Calculations on an ordered alloy with P on 1 of 8 N sites in TiN (Fm-3m) (neutral Ti8N7P cell of symmetry Fm-3m, in tension along [100], other stresses relaxed) with r²SCAN yield a d_min(Ti–N) at peak stress (neighbor pairs of the unstrained lattice) of 1.97 Å, a longest Ti-N distance at maximum stress among pairs that are neighbours in the undeformed lattice of 2.50 Å, a d_min(Ti–P) at peak stress (neighbor pairs of the unstrained lattice) of 2.27 Å and a longest Ti-P distance at maximum stress among pairs that are neighbours in the undeformed lattice of 2.67 Å.